Computed values

GGA-PBE gives a nanosheet of Li₃InGa₂S₆ (lithium indium gallium sulfide) a conduction band minimum below the vacuum level of 4.4 eV.

GGA-PBEsol predicts that Fe3Co10Pt in P3m1 has a density of electronic states g(E) within roughly 0.4 eV on either side of the Fermi level of 1.177 states/eV per atom, a degree of spin polarisation around EF of -38.46 % and a maximum spin magnetic moment on a single atom of 2.351 μB.